We ran PBEsol on HSE06 geometries on F on O's site next to Y on Ge's site in α-quartz GeO2 (space group P3121) (charge +1, spin 1/2, about C1 symmetry, nucleus: Ge with 4 O at 1.73 to 1.74 Å, 4.41 Å from the atom with the most spin) and found that its quadrupole coupling eQVzz/h of ⁷³Ge is 6.01 MHz and its net spin on the atom (in its Voronoi cell) is 0.000 electrons.